Calculations on Be on Al's site next to a vacancy of As in zinc-blende AlAs (space group F-43m) (in its lowest form at each charge) with DFT-HSE06 (remark: not checked against measurements) yield a relaxation volume of the defect with charge +2, electron chemical potential at the VBM of 7.1 Å^3, a relaxation volume of the defect with charge +2, electron chemical potential at the CBM of 0.3 Å^3, a strain derivative of the defect formation energy, dE_f/dε, for biaxial tension in the (001) plane, q = +2, EF at the VBM of -35 meV/%, a strain derivative of the defect formation energy for uniaxial stress along [110] (tensile strain positive), charge state +2, EF at the VBM, minimum over defect orientations of -22 meV/% and an upper limit over orientations of the formation energy vs. tensile strain slope, uniaxial stress along [110], charge +2, Fermi energy at the valence band edge of -13 meV/%.
Calculations on an As monovacancy complexed with Zn substituting for Ga in CuAu-type InGaAs2 (alloy with ordered site occupancies, energetically preferred defect structure taken separately for each charge) with DFT-r2SCAN (remark: not checked against measurements) yield a relaxation volume of the defect with charge +2, electron chemical potential at the VBM of 22.8 Å^3, a relaxation volume of the defect with charge +2, electron chemical potential at the CBM of 53.5 Å^3, a strain derivative of the defect formation energy, dE_f/dε, for biaxial tension in the (001) plane, q = +2, EF at the VBM of -167 meV/%, a min. dE_f/dε over orientations (uniaxial stress ∥ [100], tetragonal cell, tensile ε > 0, q = +2, EF = E_VBM) of -111 meV/% and a formation energy change per unit tensile strain under uniaxial stress along [100] (tetragonal axes), highest value over orientations, q = +2, EF at the valence band maximum of -53 meV/%.
Calculations on a Ti monovacancy complexed with an O interstitial defect in Ti5Si3 (pentatitanium trisilicide) (space group P6_3/mcm, hexagonal) (Ti vacancy at the 6g site) with DFT-r2SCAN yield a ΔV_rel, 192-site supercell of -2.5 Å^3, a minimum interatomic distance between the defect atom and Ti of 2.06 Å and an O–vacancy-centre distance of 2.45 Å.
With DFT-HSE06, we obtain for Ga on Si's site next to interstitial Na in α-quartz SiO2 (space group P3221) (in its lowest form at each charge) (remark: not checked against measurements) a relaxation volume ΔV_rel of the 0 charge state of 26.6 Å^3, a dE_f/dε for biaxial strain in the (001) plane, tension positive, q = 0 of -126 meV/%, a minimum ∂E_form/∂ε over orientations, uniaxial tension along [100] with lateral relaxation, charge state 0 of -88 meV/% and a dE_f/dε for uniaxial stress ∥ [100] (ε > 0 in tension, q = 0, max. over orientations) of -41 meV/%.
With DFT-r2SCAN, we obtain for a F interstitial defect complexed with substitutional Se in diamond cubic silicon (lowest formation energy configuration for each q) a relaxation volume of the defect with charge +1, electron chemical potential at the VBM of 17.0 Å^3, a relaxation volume of the defect with charge +1, electron chemical potential at the CBM of 14.2 Å^3, a strain derivative of the defect formation energy, dE_f/dε, for biaxial tension in the (001) plane, q = +1, EF at the VBM of -130 meV/%, a strain derivative of the defect formation energy for uniaxial stress along [110] (tensile strain positive), charge state +1, EF at the VBM, minimum over defect orientations of -121 meV/% and an upper limit over orientations of the formation energy vs. tensile strain slope, uniaxial stress along [110], charge +1, Fermi energy at the valence band edge of -1 meV/%.
Calculations on Ga substituting for Zr complexed with C substituting for O in baddeleyite (zirconia) (lowest formation energy configuration for each q) with DFT-HSE06 (remark: not checked against measurements) yield a relaxation volume of the defect with charge -3, electron chemical potential at the VBM of 8.2 Å^3, a relaxation volume of the defect with charge -3, electron chemical potential at the CBM of 10.0 Å^3, a strain derivative of the defect formation energy, dE_f/dε, for biaxial tension in the (001) plane, q = -3, EF at the VBM of -206 meV/% and a first derivative of the defect formation energy with respect to tensile strain, [100] uniaxial stress, q = -3, Fermi level pinned at the top of the valence band of -185 meV/%.
Calculations on a Ta interstitial defect in corundum (alumina) (lowest formation energy configuration for each q) with DFT-r2SCAN (remark: the same atoms are lower as another defect; a doubtful state; not checked against measurements) yield a relaxation volume of the defect with charge +4, electron chemical potential at the VBM of 25.9 Å^3 and a relaxation volume of the defect with charge +4, electron chemical potential at the CBM of 57.8 Å^3.
With DFT-PBEsol, we obtain for a La monovacancy complexed with Ca substituting for La in hexagonal lanthanum oxide (space group P-3m1, trigonal) (in the most stable geometry along its diffusion pathway) (remark: the pair may not be bound; a rival form or path lies close; not checked against measurements) a relaxation volume of the defect with charge -4, electron chemical potential at the VBM of 8.3 Å^3 and a relaxation volume of the defect with charge -4, electron chemical potential at the CBM of 6.9 Å^3.